Relaxed structures from a DFT study of these cases:
- an O vacancy with added N near the interface of orthorhombic HfO2(100) on amorphous SiO2
- an O vacancy near the interface of orthorhombic HfO2(100) on amorphous SiO2

They can include metastable forms and reference structures, such as a clean host or a free molecule. Learned potentials proposed many of the starting structures, and made any amorphous part.

A periodic cell (Hf50NO173Si37, charge +3, net moment 2 μB), relaxed in r2SCAN:
261
Lattice="11.2608 0 0 0.0512 11.2991 0 0 0 25.829" pbc="T T T"
O 11.149 10.236 0.031
O 6.702 1.07 0.129
O 2.849 6.019 0.146
O 4.925 7.653 0.192
O 9.262 1.89 0.302
O 0.318 6.748 0.312
O 7.226 8.838 0.263
O 4.836 4.116 0.438
O 2.44 10.914 0.388
Hf 2.416 1.833 0.921
Hf 9.072 4.094 0.925
Hf 1.074 4.939 0.907
Hf 3.532 9.269 1.025
Hf 4.606 5.879 1.232
Hf 11.24 8.568 1.152
Hf 6.798 10.682 1.23
Hf 5.883 2.768 1.338
Hf 10.425 0.6 1.421
Hf 8.188 7.367 1.373
O 4.223 1.573 1.794
O 10.864 3.672 1.842
O 8.752 10.685 1.752
O 6.541 6.158 1.859
O 1.84 8.409 1.879
O 7.68 3.301 2.413
O 2.027 3.38 2.437
O 5.321 10.052 2.397
O 0.945 1.077 2.473
O 9.89 7.885 2.529
O 8.858 5.567 2.563
O 4.154 7.874 2.613
O 6.479 0.998 2.717
O 3.257 5.556 2.655
O 10.999 10.173 2.672
O 0.732 6.087 2.945
O 7.481 8.596 2.998
O 9.774 1.595 3.133
O 5.305 3.92 3.067
O 3.013 10.658 3.063
Hf 4.594 0.497 3.578
Hf 0.272 2.818 3.585
Hf 7.026 5.068 3.6
Hf 2.415 7.283 3.561
Hf 9.232 9.642 3.672
Hf 5.622 8.549 3.917
Hf 7.927 1.784 3.987
Hf 3.422 4.031 3.976
Hf 10.266 6.261 3.969
Hf 1.253 10.823 3.967
O 3.472 1.925 4.494
O 10.301 4.191 4.521
O 5.798 6.476 4.468
O 1.241 8.721 4.494
O 8.063 11.027 4.532
O 7.283 3.529 5.048
O 9.535 8.052 5.022
O 5.04 10.299 5.021
O 0.498 1.275 5.076
O 2.733 5.785 5.098
O 1.664 3.518 5.211
O 8.422 5.785 5.179
O 3.918 8.037 5.218
O 6.139 1.27 5.298
O 10.663 10.32 5.266
O 4.651 4.223 5.724
O 0.144 6.47 5.736
O 6.908 8.771 5.682
O 9.116 1.978 5.793
O 2.417 11.016 5.763
Hf 9.08 4.045 6.224
Hf 4.561 6.303 6.199
Hf 0.085 8.567 6.215
Hf 6.827 10.824 6.234
Hf 2.291 1.773 6.251
Hf 8.081 7.376 6.513
Hf 10.331 0.593 6.603
Hf 5.841 2.846 6.595
Hf 1.364 5.088 6.606
Hf 3.631 9.614 6.566
O 6.389 6.191 7.099
O 1.924 8.436 7.098
O 4.102 1.729 7.213
O 10.886 3.924 7.194
O 8.643 10.748 7.173
O 9.853 7.91 7.596
O 5.386 10.179 7.643
O 0.835 1.111 7.713
O 7.613 3.414 7.692
O 3.166 5.596 7.661
O 8.748 5.632 7.788
O 4.284 7.918 7.828
O 11.027 10.141 7.844
O 6.5 1.119 7.933
O 1.985 3.348 7.888
O 7.498 8.488 8.328
O 5.283 3.902 8.418
O 0.78 6.211 8.36
O 3.045 10.722 8.387
O 9.73 1.702 8.49
Hf 2.532 7.372 8.789
Hf 9.207 9.63 8.806
Hf 4.708 0.58 8.897
Hf 0.173 2.835 8.904
Hf 6.919 5.215 8.851
Hf 10.152 6.34 9.079
Hf 7.83 1.981 9.25
Hf 3.465 3.982 9.221
Hf 5.681 8.645 9.247
Hf 1.216 10.816 9.2
O 1.295 8.732 9.632
O 5.641 6.544 9.691
O 10.329 4.321 9.839
O 8.302 11.229 9.944
O 3.505 1.88 9.978
O 2.737 5.758 10.187
O 9.591 8.059 10.159
O 5.13 10.392 10.249
O 0.475 1.231 10.397
O 7.251 3.74 10.374
O 8.377 5.959 10.36
O 10.711 10.248 10.41
O 1.652 3.452 10.501
O 6.17 1.435 10.575
O 3.856 8.113 10.566
O 6.998 8.927 10.914
O 4.591 4.25 11.047
O 11.267 6.47 11.033
O 9.018 2.268 11.127
O 2.352 10.851 11.109
Hf 0.171 8.475 11.282
Hf 9.701 0.454 11.354
Hf 4.46 6.328 11.429
Hf 2.251 1.556 11.519
Hf 9.009 4.317 11.465
Hf 1.296 5.099 11.554
Hf 6.658 10.92 11.647
Hf 8.218 7.594 11.793
Hf 5.962 3.045 12.055
O 6.392 6.356 12.125
Hf 3.386 9.442 12.269
O 10.884 3.933 12.425
O 1.739 8.348 12.37
O 8.429 10.988 12.539
O 9.871 8.695 12.71
O 2.716 5.915 12.762
O 3.533 1.106 12.971
O 8.866 5.896 12.961
O 6.13 1.271 13.096
O 7.552 3.864 13.15
O 5.166 10.376 13.058
O 1.932 3.332 13.246
O 4.59 7.629 13.195
N 0.681 0.38 13.288
O 10.792 11.151 13.261
O 4.651 3.485 13.535
O 7.285 8.274 13.496
Si 6.117 7.198 13.558
Si 4.829 0.54 13.789
Si 0.395 3.79 13.834
Si 10.171 9.589 14.028
Si 7.899 5.188 14.117
O 0.698 5.364 14.185
O 2.825 9.845 14.177
Si 3.291 3.506 14.344
Si 2.22 6.048 14.35
O 6.555 6.005 14.6
O 0.285 9.079 14.62
O 11.055 2.661 14.732
O 3.092 4.931 15.096
O 2.22 7.422 15.116
Si 1.84 9.007 15.12
O 9.059 9.734 15.151
O 4.801 0.709 15.402
O 2.903 2.376 15.427
O 8.822 5.003 15.419
O 0.372 0.351 15.957
Si 11.04 1.835 16.145
O 9.508 7.423 16.333
Si 4.123 1.859 16.375
O 9.481 1.683 16.501
O 5.044 3.202 16.512
Si 9.141 8.988 16.631
Si 9.422 5.844 16.702
O 1.749 9.537 16.652
O 10.827 5.115 17.055
Si 0.552 10.516 17.145
O 0.588 2.733 17.205
O 7.485 3.171 17.263
O 7.726 9.135 17.417
O 10.399 9.72 17.354
Si 6.023 3.643 17.735
Si 8.675 2.242 17.792
O 3.671 1.422 17.863
O 8.591 5.665 18.044
Si 11.089 3.87 18.089
O 6.067 5.215 18.142
O 0.838 0.05 18.48
O 8.062 0.991 18.586
O 9.732 3.151 18.633
Si 7.027 8.933 18.905
O 5.568 2.772 19.012
Si 7.318 5.853 19.002
O 5.413 9.061 19.154
Si 4.261 1.877 19.336
O 0.744 4.319 19.303
O 7.302 7.414 19.341
O 1.282 6.903 19.654
Si 8.409 0.146 19.919
O 7.741 10.006 19.872
O 0.516 9.366 20.012
Si 0.318 10.951 19.952
O 10.033 11.283 20.032
O 4.731 0.566 20.123
Si 1.19 5.442 20.349
O 3.298 2.693 20.367
O 7.492 5.057 20.389
O 3.042 8.769 20.402
Si 1.517 8.243 20.541
Si 4.649 8.798 20.585
O 2.652 5.134 20.932
O 1.003 0.461 21.115
O 7.954 1.001 21.181
O 5.103 4.376 21.169
O 5.142 7.432 21.306
Si 3.592 3.933 21.409
O 0.174 5.509 21.613
Si 4.703 0.192 21.705
Si 6.6 4.642 21.675
O 5.068 9.919 21.683
O 1.027 7.943 22.064
O 7.226 3.304 22.3
O 3.276 0.455 22.356
Si 7.238 1.706 22.405
Si 1.705 0.675 22.535
O 5.757 1.082 22.546
O 6.502 5.805 22.801
Si 0.422 6.609 22.78
Si 5.445 7.031 22.846
O 3.413 3.684 23.011
O 1.412 2.149 23.139
O 4.073 6.688 23.624
O 10.325 6.737 23.64
O 1.241 10.892 23.644
O 8.108 1.397 23.747
O 6.155 8.237 23.696
O 1.583 6.2 23.821
Si 2.545 2.854 24.096
Si 2.793 6.943 24.607
O 3.34 1.743 24.95
O 2.618 8.472 25.13
Si 7.904 1.908 25.235
Si 10.126 6.416 25.223
Si 5.863 8.686 25.195
Si 1.141 11.07 25.223
O 1.889 3.571 25.465
O 10.626 4.758 25.485
O 7.407 3.406 25.609
O 5.188 10.106 25.603
O 0.59 1.237 25.768
O 8.587 5.87 25.791
O 9.628 7.969 25.814

A periodic cell (Hf50NO173Si37, charge +1), relaxed in r2SCAN:
261
Lattice="11.2608 0 0 0.0512 11.2991 0 0 0 25.829" pbc="T T T"
O 11.156 10.24 0.023
O 6.705 1.091 0.126
O 2.869 6.03 0.144
O 4.933 7.657 0.204
O 9.268 1.921 0.305
O 0.338 6.777 0.314
O 7.233 8.856 0.264
O 4.848 4.145 0.413
O 2.444 10.927 0.382
Hf 2.402 1.849 0.935
Hf 9.074 4.125 0.942
Hf 1.091 4.971 0.941
Hf 3.54 9.294 1.056
Hf 11.243 8.589 1.173
Hf 6.798 10.702 1.237
Hf 5.875 2.797 1.339
Hf 4.612 5.885 1.264
Hf 10.423 0.619 1.425
Hf 8.19 7.389 1.389
O 8.75 10.709 1.742
O 4.22 1.6 1.782
O 10.867 3.697 1.837
O 6.551 6.184 1.857
O 1.848 8.428 1.874
O 0.943 1.095 2.45
O 7.668 3.324 2.409
O 2.016 3.393 2.434
O 5.315 10.059 2.387
O 9.887 7.908 2.541
O 3.207 5.568 2.631
O 8.856 5.592 2.567
O 4.151 7.881 2.628
O 6.464 1.019 2.71
O 10.993 10.196 2.666
O 0.716 6.115 2.939
O 5.287 3.987 3.031
O 7.476 8.623 2.996
O 3.014 10.676 3.031
O 9.764 1.62 3.115
Hf 4.591 0.515 3.587
Hf 0.259 2.842 3.597
Hf 7.026 5.097 3.621
Hf 2.412 7.302 3.586
Hf 9.23 9.666 3.692
Hf 5.625 8.562 3.941
Hf 7.915 1.81 3.997
Hf 3.413 4.059 3.988
Hf 10.261 6.285 3.996
Hf 1.256 10.84 3.966
O 3.473 1.956 4.464
O 10.291 4.219 4.511
O 5.794 6.496 4.462
O 1.236 8.746 4.487
O 8.051 11.053 4.521
O 0.496 1.288 5.026
O 7.262 3.555 5.039
O 9.521 8.078 5.033
O 5.035 10.318 5.012
O 2.728 5.801 5.078
O 1.659 3.538 5.209
O 8.421 5.808 5.193
O 3.914 8.052 5.229
O 10.661 10.34 5.244
O 6.13 1.295 5.295
O 4.641 4.242 5.716
O 0.155 6.506 5.727
O 6.903 8.789 5.685
O 2.434 11.04 5.732
O 9.11 2.014 5.756
Hf 4.543 6.319 6.237
Hf 0.071 8.598 6.236
Hf 2.285 1.795 6.252
Hf 9.062 4.069 6.254
Hf 6.807 10.854 6.259
Hf 10.314 0.624 6.585
Hf 5.822 2.862 6.628
Hf 1.355 5.113 6.627
Hf 8.072 7.402 6.556
Hf 3.628 9.634 6.589
O 6.382 6.2 7.101
O 1.914 8.48 7.103
O 8.631 10.777 7.149
O 4.083 1.749 7.205
O 10.878 3.952 7.162
O 0.823 1.134 7.611
O 3.128 5.652 7.629
O 9.85 7.933 7.608
O 5.382 10.19 7.641
O 7.595 3.427 7.688
O 8.742 5.656 7.812
O 4.27 7.936 7.839
O 11.003 10.172 7.804
O 6.466 1.148 7.931
O 1.969 3.379 7.907
O 7.489 8.506 8.338
O 9.717 1.736 8.417
O 5.242 3.919 8.429
O 0.758 6.228 8.354
O 3.046 10.745 8.376
Hf 2.51 7.372 8.812
Hf 9.181 9.701 8.845
Hf 0.171 2.858 8.901
Hf 6.911 5.208 8.871
Hf 4.678 0.618 8.953
Hf 10.149 6.409 9.125
Hf 1.199 10.819 9.143
Hf 7.855 1.929 9.277
Hf 3.444 3.86 9.334
Hf 5.672 8.66 9.267
O 1.235 8.726 9.609
O 5.645 6.554 9.691
O 10.346 4.362 9.847
O 8.194 11.213 9.897
O 3.462 1.877 9.994
O 0.525 1.232 10.155
O 2.724 5.735 10.19
O 9.577 8.124 10.193
O 10.655 10.32 10.339
O 5.111 10.402 10.254
O 7.255 3.727 10.373
O 8.379 5.968 10.37
O 3.846 8.114 10.546
O 6.152 1.45 10.585
O 1.59 3.449 10.586
O 6.968 8.9 10.947
O 11.268 6.555 11.029
O 9.058 2.251 11.091
O 4.616 4.256 11.072
O 2.217 10.761 11.13
Hf 0.181 8.624 11.343
Hf 4.451 6.328 11.42
Hf 9.904 0.496 11.548
Hf 9.005 4.289 11.452
Hf 1.252 5.153 11.566
Hf 6.722 10.917 11.628
Hf 1.949 1.418 11.73
Hf 8.23 7.583 11.821
Hf 5.939 3.012 12.06
O 6.384 6.328 12.126
O 1.787 8.233 12.337
Hf 3.363 9.44 12.268
O 10.858 3.941 12.454
O 8.472 10.981 12.528
O 2.766 5.825 12.773
O 9.881 8.502 12.786
N 0.236 0.773 12.868
O 3.468 0.962 12.977
O 8.838 5.845 12.961
O 5.188 10.31 13.047
O 11.135 10.588 12.961
O 6.102 1.227 13.086
O 7.527 3.813 13.165
O 4.581 7.595 13.192
O 1.877 3.255 13.32
O 4.592 3.369 13.538
O 7.28 8.227 13.537
Si 6.104 7.162 13.555
Si 4.809 0.466 13.759
Si 0.367 3.798 13.859
Si 10.305 9.507 14.005
Si 7.871 5.149 14.108
O 0.72 5.385 14.143
O 2.796 9.78 14.175
Si 2.268 5.999 14.349
Si 3.243 3.42 14.36
O 6.52 5.953 14.597
O 0.293 8.829 14.745
O 10.989 2.806 14.879
O 3.069 4.844 15.123
Si 1.868 8.913 15.141
O 9.172 9.741 15.123
O 2.347 7.351 15.16
O 4.806 0.642 15.386
O 8.795 4.997 15.421
O 2.891 2.3 15.47
O 0.412 0.338 15.94
Si 11.056 1.809 16.161
Si 4.143 1.786 16.362
O 9.506 7.41 16.36
O 5.064 3.135 16.494
O 9.509 1.588 16.568
Si 9.197 8.999 16.594
Si 9.426 5.825 16.687
O 1.806 9.512 16.66
O 10.825 5.075 17.04
Si 0.603 10.497 17.119
O 7.503 3.132 17.241
O 0.588 2.67 17.281
O 7.773 9.176 17.389
O 10.448 9.705 17.364
Si 6.039 3.61 17.698
Si 8.681 2.209 17.808
O 3.721 1.368 17.87
O 8.613 5.626 18.044
Si 11.079 3.846 18.095
O 6.079 5.188 18.09
O 0.907 0.012 18.47
O 8.019 1.004 18.64
O 9.716 3.14 18.651
Si 7.066 8.942 18.865
O 5.58 2.783 19.006
Si 7.317 5.838 18.956
O 5.455 9.101 19.158
Si 4.289 1.868 19.33
O 0.711 4.34 19.314
O 7.289 7.406 19.26
O 1.3 6.919 19.665
Si 8.436 0.127 19.93
O 7.811 9.965 19.869
Si 0.353 10.962 19.932
O 10.019 0.024 19.976
O 4.777 0.58 20.144
O 0.53 9.378 20.058
O 3.31 2.682 20.354
O 7.471 5.077 20.365
Si 1.185 5.454 20.351
O 3.077 8.776 20.395
Si 1.548 8.255 20.554
Si 4.687 8.817 20.584
O 2.647 5.121 20.918
O 1.016 0.482 21.107
O 7.988 0.919 21.237
O 5.097 4.373 21.168
O 5.183 7.45 21.304
Si 3.587 3.922 21.404
O 0.183 5.535 21.624
Si 4.72 0.205 21.723
Si 6.598 4.64 21.653
O 5.083 9.931 21.698
O 1.076 7.95 22.079
O 7.247 3.292 22.236
O 3.284 0.47 22.351
Si 7.26 1.698 22.411
Si 1.71 0.691 22.534
O 5.772 1.091 22.569
O 6.51 5.795 22.79
Si 0.449 6.626 22.798
Si 5.464 7.034 22.848
O 3.407 3.684 23.005
O 1.41 2.166 23.132
O 4.084 6.696 23.61
O 1.247 10.907 23.638
O 10.349 6.768 23.651
O 6.172 8.229 23.71
O 8.126 1.433 23.759
O 1.608 6.203 23.828
Si 2.536 2.869 24.107
Si 2.817 6.959 24.617
O 3.328 1.751 24.946
O 2.645 8.488 25.122
Si 7.909 1.938 25.249
Si 10.141 6.439 25.238
Si 5.867 8.69 25.208
Si 1.145 11.081 25.223
O 1.887 3.59 25.472
O 10.636 4.789 25.497
O 7.41 3.435 25.607
O 5.193 10.115 25.596
O 0.586 1.248 25.751
O 8.595 5.895 25.791
O 9.638 7.988 25.825

A periodic cell (Hf50NO173Si37, charge +2, net moment 1 μB), relaxed in r2SCAN:
261
Lattice="11.2608 0 0 0.0512 11.2991 0 0 0 25.829" pbc="T T T"
O 9.623 7.983 0.01
O 11.158 10.233 0.027
O 6.705 1.065 0.13
O 2.843 6.02 0.185
O 4.92 7.651 0.207
O 9.266 1.885 0.29
O 0.301 6.748 0.341
O 7.22 8.834 0.261
O 4.844 4.118 0.433
O 2.441 10.918 0.385
Hf 2.417 1.832 0.915
Hf 9.069 4.096 0.92
Hf 1.067 4.931 0.902
Hf 3.537 9.289 1.062
Hf 4.615 5.874 1.248
Hf 11.245 8.577 1.167
Hf 6.807 10.678 1.234
Hf 5.887 2.767 1.338
Hf 10.431 0.602 1.417
Hf 8.19 7.375 1.391
O 8.76 10.683 1.749
O 4.232 1.566 1.777
O 10.862 3.663 1.826
O 6.547 6.165 1.868
O 1.842 8.413 1.89
O 7.687 3.299 2.407
O 2.03 3.388 2.413
O 5.328 10.046 2.396
O 0.955 1.077 2.456
O 9.898 7.886 2.544
O 8.864 5.569 2.556
O 4.154 7.879 2.626
O 6.487 0.993 2.719
O 3.278 5.558 2.673
O 11.001 10.179 2.679
O 0.742 6.075 2.946
O 7.487 8.61 3
O 3.022 10.652 3.039
O 9.779 1.592 3.124
O 5.316 3.919 3.057
Hf 4.605 0.494 3.578
Hf 0.279 2.817 3.58
Hf 7.038 5.069 3.607
Hf 2.417 7.28 3.574
Hf 9.243 9.642 3.688
Hf 5.63 8.544 3.929
Hf 7.938 1.783 3.995
Hf 3.433 4.027 3.978
Hf 10.274 6.259 3.973
Hf 1.265 10.82 3.968
O 3.476 1.923 4.462
O 10.3 4.189 4.503
O 5.807 6.475 4.464
O 1.245 8.724 4.496
O 8.085 11.029 4.548
O 0.508 1.27 5.048
O 7.29 3.528 5.048
O 9.54 8.055 5.028
O 5.049 10.299 5.016
O 2.742 5.78 5.097
O 1.671 3.516 5.186
O 8.431 5.788 5.17
O 3.925 8.031 5.221
O 6.159 1.265 5.299
O 10.674 10.316 5.29
O 4.663 4.214 5.713
O 0.156 6.479 5.724
O 6.92 8.773 5.682
O 2.437 11.015 5.74
O 9.128 1.977 5.786
Hf 2.292 1.773 6.239
Hf 9.085 4.046 6.228
Hf 4.569 6.297 6.209
Hf 0.086 8.568 6.237
Hf 6.84 10.823 6.251
Hf 8.102 7.383 6.529
Hf 10.332 0.594 6.623
Hf 5.857 2.839 6.605
Hf 1.377 5.09 6.595
Hf 3.639 9.614 6.565
O 10.903 3.916 7.149
O 6.402 6.193 7.092
O 1.923 8.462 7.104
O 4.127 1.695 7.161
O 8.636 10.761 7.228
O 3.167 5.605 7.647
O 9.867 7.919 7.604
O 5.398 10.164 7.639
O 0.849 1.105 7.657
O 7.632 3.394 7.704
O 8.758 5.633 7.762
O 4.286 7.908 7.813
O 6.516 1.106 7.948
O 2.002 3.351 7.855
O 11.008 10.159 7.899
O 0.786 6.204 8.332
O 7.52 8.496 8.323
O 5.275 3.906 8.392
O 3.071 10.708 8.377
O 9.742 1.684 8.487
Hf 6.932 5.181 8.837
Hf 2.524 7.379 8.804
Hf 4.703 0.606 8.878
Hf 0.194 2.852 8.878
Hf 9.213 9.671 8.892
Hf 10.17 6.339 9.072
Hf 3.456 3.999 9.225
Hf 5.694 8.614 9.212
Hf 1.247 10.795 9.213
Hf 7.871 1.941 9.303
O 1.279 8.723 9.646
O 5.671 6.531 9.67
O 10.267 4.288 9.768
O 3.501 1.925 9.867
O 9.596 8.064 10.142
O 8.343 11.213 10.15
O 2.746 5.775 10.173
O 5.19 10.395 10.249
O 0.558 1.246 10.251
O 8.375 5.925 10.322
O 7.211 3.704 10.381
O 6.121 1.407 10.549
O 1.639 3.485 10.494
O 3.899 8.12 10.512
O 10.777 10.274 10.523
O 7.054 8.95 10.868
O 11.276 6.485 10.969
O 4.576 4.225 11.051
O 2.47 10.896 11.088
O 8.966 2.216 11.153
Hf 4.444 6.322 11.415
Hf 0.15 8.487 11.357
Hf 2.321 1.609 11.521
Hf 8.98 4.279 11.462
Hf 6.692 10.909 11.503
Hf 10.119 0.646 11.557
Hf 1.264 5.131 11.608
Hf 8.2 7.513 11.73
Hf 5.916 3.018 12.09
O 6.368 6.336 12.115
Hf 3.431 9.445 12.225
O 10.833 3.983 12.298
O 1.812 8.301 12.276
O 2.793 5.918 12.721
O 9.79 8.403 12.717
O 0.762 0.739 12.811
O 3.893 1.327 12.759
O 8.828 5.853 12.94
N 11.182 1.778 13.003
O 5.209 10.403 13.01
O 9.265 10.873 12.968
O 6.415 1.191 13.076
O 2.047 3.275 13.163
O 7.514 3.852 13.171
O 4.591 7.667 13.164
O 7.252 8.314 13.399
Si 6.111 7.22 13.527
Si 0.389 3.464 13.638
O 4.736 3.617 13.628
Si 5.013 0.586 13.714
O 0.723 5.251 13.819
Si 9.798 9.602 13.853
Si 7.883 5.185 14.127
O 2.766 9.897 14.057
Si 2.099 6.059 14.237
O 0.133 9.549 14.181
Si 3.306 3.596 14.334
O 6.565 6.061 14.595
Si 1.593 9.12 14.831
O 1.833 7.489 14.86
O 11.212 3.106 15.11
O 2.981 5.01 15.084
O 8.899 9.501 15.163
O 4.882 0.794 15.318
O 2.941 2.42 15.384
O 8.795 5.038 15.445
O 0.349 0.488 15.947
Si 11.062 1.966 16.248
Si 4.16 1.903 16.321
O 9.639 7.384 16.448
O 1.517 9.517 16.402
O 9.478 1.801 16.527
O 5.031 3.271 16.521
Si 9.119 8.914 16.658
Si 9.429 5.807 16.752
Si 0.471 10.565 17.04
O 10.787 5.035 17.173
O 7.458 3.229 17.278
O 10.295 9.829 17.303
O 0.562 2.634 17.503
O 7.712 9.007 17.475
O 3.712 1.415 17.799
Si 8.628 2.281 17.816
Si 5.998 3.691 17.756
O 8.537 5.697 18.066
Si 11.025 3.829 18.25
O 6.025 5.252 18.208
O 0.953 11.218 18.436
O 7.984 1.004 18.556
O 9.628 3.155 18.758
O 5.554 2.782 19.011
Si 7.023 8.898 18.963
Si 7.299 5.86 19.058
O 5.403 9.03 19.178
Si 4.25 1.873 19.293
O 0.662 4.303 19.461
O 7.291 7.403 19.489
O 1.247 6.901 19.703
O 9.983 0.042 19.9
Si 8.399 0.168 19.877
O 7.734 10.023 19.878
Si 0.306 10.928 19.897
O 4.706 0.56 20.089
O 0.421 9.341 20.071
O 3.279 2.696 20.32
O 7.491 5.016 20.416
Si 1.171 5.453 20.426
O 2.997 8.796 20.38
Si 1.48 8.254 20.567
Si 4.603 8.79 20.591
O 2.653 5.141 20.951
O 0.977 0.436 21.082
O 7.994 1.015 21.168
O 5.096 4.346 21.175
O 5.06 7.423 21.333
Si 3.578 3.913 21.39
Si 4.682 0.195 21.673
Si 6.585 4.621 21.695
O 0.175 5.531 21.698
O 5.027 9.918 21.677
O 1.057 7.962 22.111
O 3.257 0.485 22.319
O 7.212 3.29 22.335
Si 7.244 1.688 22.393
Si 1.679 0.668 22.502
O 5.762 1.061 22.502
O 6.477 5.802 22.801
Si 0.426 6.648 22.837
Si 5.412 7.021 22.861
O 3.392 3.651 22.988
O 1.377 2.139 23.116
O 1.244 10.888 23.63
O 8.098 1.368 23.744
O 4.062 6.661 23.666
O 10.318 6.793 23.672
O 6.126 8.234 23.7
O 1.572 6.214 23.879
Si 2.515 2.836 24.076
Si 2.794 6.95 24.652
O 3.314 1.728 24.928
Si 7.906 1.9 25.228
Si 10.116 6.431 25.244
O 2.619 8.48 25.154
Si 5.851 8.683 25.204
Si 1.147 11.069 25.212
O 1.878 3.57 25.444
O 10.616 4.769 25.475
O 7.411 3.401 25.597
O 5.183 10.106 25.61
O 0.59 1.236 25.753
O 8.579 5.88 25.796
